First-principles data

Compound  Symmetry  System  Method  Result
Hf2SSeSi2  P4mm, tetragonal  carbon dopant on a sulfur site (CS), 1 out of 4  PBE  lattice constant a 3.524 Å; lattice constant c 8.344 Å; mean distance from the doped site to its 4 nearest neighbours 2.348 Å; change in volume per atom -1.844 %
B2CoNi3(110) surface  Fmm2, orthorhombic  t_film = 7.3 Å  PBE  density of states within about 0.2 eV of the Fermi level 0.900 states/eV per atom; spin polarisation near the Fermi level -31.83 %; largest spin moment on one atom 1.122 μB